Simulation summary

RbKC2 (space group Pnma), (010) surface, 14.3 Å film by r2SCAN+D3(BJ)-ATM => γ_surf 0.35 J m⁻²
Ni5PtMn2 (space group Pbam), neutral Pt monovacancy, 32 atoms per supercell, pure elements as reference by PET-OMat-S (machine-learned potential) => formation energy 2.37 eV
Al5Co6Ti (space group Cmmm) by BLYP (remark: doubtful: it includes the strain energy of another functional's geometry) => E_form -0.57 eV/atom
RhAg2Zn5 (space group I4/mmm) by GGA-PBEsol => volume per atom 14.2 Å³ per atom
Cu11NiLa (space group P-1), neutral Cu monovacancy (next to 9 Cu, 2 La and 1 Ni), 26 atoms per supercell, pure elements as reference by GGA-PBEsol => formation energy 1.20 eV
GeBiGaTe4 (space group C2/m), sheet, 1 layer by LDA => density of states within about 0.2 eV of the Fermi energy 0.321 states/eV per atom
RhPdIn2 (space group P4/mmm), Sn substituting for In, 1 in 16 by PBEsol+DMFT => largest paramagnetic-state d-shell local moment at long times 0.103 μB, maximum equal-time d-shell moment 1.134 μB
Ta2Mo5 (space group R-3m) by HSE => density of states within about 0.2 eV of the Fermi energy 0.340 states/eV per atom
Ni3TiSi4 (space group Pmc2_1), neutral Ni monovacancy (12-fold site), 32 atoms per supercell by HSE => density of states within about 0.4 eV of the Fermi energy 0.305 states/eV per atom
Au2Cs3I (space group P4/mmm), neutral Cs monovacancy (next to 4 Au, 6 Cs and 4 I), 24 atoms per supercell, pure elements as reference by HSE (remark: doubtful: it includes the strain energy of another functional's geometry) => formation energy 2.53 eV
InSbSe3, Hg incorporated on the In sublattice in a sheet, 1/4 substitution by GGA-PBEsol => vacuum work function 5.35 eV
RhIr4Y2B4 (space group Fmmm) by r²SCAN => cell parameter a 5.484 Å, cell parameter along the b axis 9.685 Å, c 11.35 Å